| crystal | symmetry | system | theory | remark | lattice thermal conductivity κ_L at 300 K in the mass-only approximation for defect scattering [W m-1 K-1] | lattice thermal conductivity at 300 K with defect scattering from force-constant changes only [W m-1 K-1] |
|---|---|---|---|---|---|---|
| C | Fd-3m | Ti on C's site, neutral, 1e20 defects/cm³ | r2SCAN + T-matrix and Boltzmann transport | this method missed its lab check | 729 | 795 |